First-principles data

Q: What does SevenNet-0 (machine-learned potential) give for Lu3GaSiGe3O14 [C2/m]?
A: The elastic Debye temperature is 537.1 K.

Task: estimate the LDA result for tetragonal MnN (+0.8% biaxial strain in the (001) plane).
Answer: net moment 0.00 μB per atom

In experiments on unstrained ThO2 (Fm-3m), the band gap is 5.75 eV.
Task: estimate the GGA-PBEsol result for thorianite (ThO2) (-2.25% uniaxial strain along [111]).
Answer: computed smallest direct gap 4.500 eV

Experimentally, unstrained GeAs2Te4 (trigonal, R-3m) has a = 4.083, c = 40.38 Å and a density of 6.26 g/cm³ (X-ray density).
Task: estimate the r²SCAN+rVV10 result for GeAs2Te4 [R-3m] (-3.6% uniaxial strain along [1-100]).
Answer: lattice constant c 40.89 Å, density 6.353 g/cm³, mean distance to the nearest neighbour 2.836 Å, shortest distance from Te to its first shell of neighbours 2.785 Å, longest distance from Te to its first shell of neighbours 2.989 Å and mean transverse strain 1.200 %

Task: estimate the GGA-PBEsol result for Ag3In2 intermetallic [P-3m1].
Answer: energy of formation -0.02 eV per atom

Q: What does GGA-PBEsol give for MgHfZn intermetallic [I4mm]?
A: The lowest optical phonon at the zone centre (negative if imaginary) is 137.5 cm⁻¹, the resistivity from phonons at 300 K (in the basal plane) is 16.65 μΩ cm, the resistivity from phonons at 300 K (along c) is 68.53 μΩ cm, the electron-phonon coupling constant λ is 0.338 and the electrons' mean free path at 300 K is 6.304 nm.

Q: What does MVS give for Sc3Pb intermetallic [P63/mmc]?
A: The density of states within about 0.2 eV of the Fermi level is 1.556 states/eV per atom.

Q: What does HSE06 give for Mg3Ga intermetallic [Pm-3m]?
A: The lowest optical phonon at the zone centre (negative if imaginary) is 133.5 cm⁻¹.

Task: estimate the r²SCAN result for Al3PAsSb [Cm].
Answer: density 3.555 g/cm³, mean distance to the nearest neighbour 2.441 Å, lattice constant a 13.54 Å, lattice constant b 4.081 Å, lattice constant c 5.768 Å and β of the conventional cell 115.2 °

Task: estimate the SevenNet-0 (machine-learned potential) result for Li2BiSbTe4 [P2/m].
Answer: lowest optical phonon at the zone centre (negative if imaginary) 38.08 cm⁻¹

Task: estimate the SevenNet-0 (machine-learned potential) result for ScAu4Al intermetallic [F-43m].
Answer: lowest optical phonon at the zone centre (negative if imaginary) -76.51 cm⁻¹

Q: What does GGA-PBEsol give for K6Ag2IBr3 [C2] (remark: doubtful)?
A: The hole mass (harmonic mean over directions) is 1.718 m_e.

Q: What does GGA-PBEsol give for SiC [P3m1] (-1.5% biaxial strain in the (11-20) plane)?
A: The energy relative to the unstrained cell is 8.195 meV/atom and the mean in-plane stress, positive in tension is -8.622 GPa.

Q: What does r²SCAN give for mercury indium telluride (HgIn2Te4) [P-42m]?
A: The energy of formation is -0.41 eV per atom.

Task: estimate the GGA-PBEsol result for cesium gold aluminum hydride (Cs2AuAlH6) [Cm] (on the lattice of Cs2AuGaH6).
Answer: mean distance to the nearest neighbour 1.879 Å and mean distance from the Al site to its 4 nearest neighbours 1.642 Å

Task: estimate the LDA result for lanthanum scandium aluminum nitride (LaSc2AlN4) [Pmmm] (on the lattice of YSc2AlN4).
Answer: density of states within about 0.2 eV of the Fermi level 0.164 states/eV per atom

Task: estimate the r²SCAN result for mercury phosphide (HgP2) [Pna21].
Answer: hole mass (harmonic mean over directions) 0.433 m_e

Q: What does PBEsol+D3(BJ) give for zinc blende BeS?
A: The volume is 13.9 Å³ per atom.

Q: What does LDA give for chromium germanide (CrGe) [P213]?
A: The net moment is 0.35 μB per atom.

Task: estimate the LDA result for ZnNbPt2 intermetallic [P4/mmm] (on the lattice of MgNbPt2) (remark: without LO-TO splitting).
Answer: top optical phonon 220 cm⁻¹

Task: estimate the r²SCAN result for Zr2N [R-3m].
Answer: volume 16.4 Å³ per atom

Q: What does HSE06 give for In3Ga2P2Sb3 [C2] (+1.6% biaxial strain in the (010) plane)?
A: The computed band gap is 0.70 eV.

Q: What does HSEsol give for GaBNP [Pmc21] (-3.6% uniaxial strain along [100], other dimensions held)?
A: The computed band gap is 1.15 eV.

Q: What does rVV10 give for P2Te3 [C2/m]?
A: The volume is 28.4 Å³ per atom.